{"formula": "bilayer In2S3 in the α-In2Se3 structure with oppositely polarized layers (octahedral sides inward, AbBcA BaCcB stacking)", "case": "in-plane lattice strained -2% along both axes, site letters run upward, cations lowercase and anions uppercase", "xc": "optB86b-vdW", "remark": "not checked against measurements; a layer's own planes slip at some shifts, so it may keep its form only by symmetry", "valence band edge referenced to the upper vacuum level [eV]": -5.532, "conduction band edge with respect to the vacuum level above the slab [eV]": -4.496}
{"formula": "hydroxylated (101) face of α-cristobalite SiO2 with 4.9 OH nm⁻² present as single silanols", "case": "loss peak (mostly the O-H stretch of weakly hydrogen-bonded OH bonded to Si; the lower in wavenumber of 2 such) in the infrared difference spectrum (after less before, reacting groups only, field normal to the surface, 20 cm-1 line width) of the step O-H* + SiMe3(OEt) → O-SiMe2(OEt)* + CH4, supercell cross-section 1.6 nm²", "xc": "r2SCAN+rVV10", "remark": "not checked against measurements; the product may have lower forms", "magnitude of the negative IR difference peak per cell, as the intensity of one line of equal height [km/mol]": 36}